{"formula": "Ni(dmap)2 adsorbed on Al/Ni-terminated NiAl(110) precovered with 1.8 CH3CH(CH2)CH3 per nm²", "case": "1.64 nm² cell, dmap: 1-dimethylamino-2-propoxide", "xc": "r2SCAN+rVV10//rev-vdW-DF2", "remark": "the same calculation in rev-vdW-DF2 missed its lab check on clean surfaces", "adsorption energy (negative if bound) [eV]": -2.42, "change in adsorption energy from the clean surface (positive if weaker) [eV]": 0.08}
{"formula": "N2H4 adsorbed on Mo(110) already carrying 2.7 N(CH3)2 adsorbates per square nanometre", "case": "1.12 nm² surface supercell", "xc": "rev-vdW-DF2", "remark": "this method missed its lab check on clean surfaces", "adsorption energy (negative if bound) [eV]": -1.36, "change in adsorption energy from the clean surface (positive if weaker) [eV]": 0.38}
{"formula": "O3 adsorbed on Ir(111) already carrying 2.9 PF3 adsorbates per square nanometre", "case": "1.03 nm² surface supercell", "xc": "r2SCAN+rVV10//rev-vdW-DF2", "remark": "the same calculation in rev-vdW-DF2 missed its lab check on clean surfaces; a stray imaginary mode, so a lower structure may lie near; an adsorbed state may be short-lived; it may split as it lands", "adsorption energy (negative if bound) [eV]": -3.12, "change in adsorption energy from the clean surface (positive if weaker) [eV]": -0.05}
{"formula": "Al(CH3CH(CH2)CH3)3 adsorbed on Al/Sc-terminated Al3Sc(111) precovered with 15.3 Al per nm²", "case": "2.03 nm² surface supercell", "xc": "optB88-vdW//rev-vdW-DF2", "remark": "the same calculation in rev-vdW-DF2 missed its lab check on clean surfaces; the surface itself rearranges; an adsorbed state may be short-lived", "adsorption energy (negative if bound) [eV]": -1.44, "change in adsorption energy from the clean surface (positive if weaker) [eV]": 0.24}